Calculated properties

CdPbTe₂ in #12 was studied in MACE-MPA-0 (machine-learned potential) (remark: without LO-TO splitting), where its highest Γ-point phonon frequency equals 102 cm^-1. C₅Si₄Sn in #160 (biaxial ε_∥ = -1.5%, (101̄0) plane) was studied in DFT-PBEsol, where its cell parameter along the c axis equals 38.62 Å, its theoretical density equals 4.344 g/cc, its average nearest-neighbor distance equals 1.882 Å, its shortest C–X distance (X in the first shell) equals 1.831 Å, its maximum distance from C to its first-shell neighbors equals 2.037 Å and its strain perpendicular to the (101̄0) plane equals 0.619 %. HfO₈SiTi₂ in #47 (at 7.5 GPa) was studied in DFT-r2SCAN, where its calculated E_gap equals 1.75 eV. Within PET-MAD-S 1.6 (machine-learned potential), GeSi3O8 in Immm (-0.75% biaxial strain in the (001) plane) is found to have a volume of 8.1 A^3/atom.